r²SCAN gives WCrSn (I4/mmm, No. 139) a cell volume per atom of 17.4 A^3/atom.
HSE06 predicts that AgRh2F7 (Imma) has a calculated smallest direct gap of 1.63 eV.
r²SCAN gives a (0001) slab of Ni3Ru2Al6 (P-3m1, No. 164) (spin polarisation off) a work function Φ of 4.50 eV.
r²SCAN predicts that a (105) slab of V5Mn4Fe2 (I4/mmm, No. 139) has a surface energy per unit area of 2.53 J/m^2.